First-principles data

When WMoGeSi3 (Amm2) is calculated with PBE, the V/N is 14.1 Å3/atom. When Ge3Si (P-6m2) (ε_[0001] = -2%, uniaxial) is calculated with PBEsol, the strain energy is 4.572 meV/atom and the applied uniaxial stress (σ > 0 for tension) is -3.303 GPa. We ran PBE on Sc3InN4 (R-3m) and found that its CBM effective mass is 0.44 m_0. When Co2HfWO8 (Amm2) is calculated with r²SCAN+rVV10 (remark: not the ground state), the total magnetic moment per atom is 0.67 μB per atom. When Al2AsSb (P3m1) is calculated with r²SCAN+D3(BJ)-ATM, the CBM effective mass is 0.14 m_0. When Sc3InAlN5 (Imm2) (under biaxial strain of -1.5% in the (001) plane) is calculated with PBE, the V/N is 11.0 Å3/atom. When Ba2TiTaO6 (P4/mmm) is calculated with MACE-MPA-0 (machine-learned potential), the E_f is -3.15 eV/atom. We ran LDA on Hf2Sn2PtSe10 (P3m1) and found that its E_f is -0.74 eV/atom.